Simulation summary

A Zn atom (bonded to 4 O; 3.72 Å from the defect) at an O vacancy with one H 3.0 Å away (charge -1; as H on metal; the missing O was bonded to 2 Ga and 2 Zn; the metals nearest to the vacant site are Ga at 1.1 Å, Ga at 1.7 Å, Zn at 2.5 Å, Ga at 3.2 Å and Zn at 3.4 Å) in amorphous Ga-Zn oxide (Ga:Zn = 2:1) was studied in HSE06 on r2SCAN geometries (remark: such values missed their lab check; a learned potential made the glass; metals trap two of the electrons; includes a lasting rearrangement of the glass), where its ⁶⁷Zn quadrupole coupling C_Q (eQV_zz/h) equals -25.3 MHz.